DFT results

formula & case & functional & remark & share of the assigned vibration in the band [%] \\
\hline
α-cristobalite SiO2(101) with 4.9 single silanols per nm² & band of the bend of OH bonded to Hf and Sn (mixed with the bend of OH bonded to Si; the higher in wavenumber of 2 such; one mode per cell) at the reacting site after the step Sn-O-H* + HfCl4 → Sn-O-HfCl3* + HCl (earlier: SnCl4 binds at O-H and loses Cl as HCl, then H2O replaces the grafted group's Cl with OH, releasing HCl (three times)), 1.6 nm² cell & r²SCAN+rVV10 & the product may have lower forms & 49 \\
NH2/NH-terminated β-Si3N4(0001) (6.0 NH2 nm⁻², 6.0 NH nm⁻²) & band of the symmetric Si-N stretch of NH bonded to two Si (mixed with the motion of the slab's own bonds; bend of SiH bonded to two Cl and N; one mode per cell) at the reacting site after the step N-H* + SiHCl3 → N-SiHCl2* + HCl, 1.5 nm² cell & r²SCAN+rVV10 & the product may have lower forms; less sure, as it couples to atoms that were held & 45 \\
bare Ru(0001) & band of the rock of CH3 bonded to C (the highest in wavenumber of 4 such; one mode per cell) at the reacting site after the step AlMe2(OiPr) → AlMe(OiPr)* + Me*, 1.0 nm² cell & r²SCAN+rVV10 & the product may have lower forms & 70 \\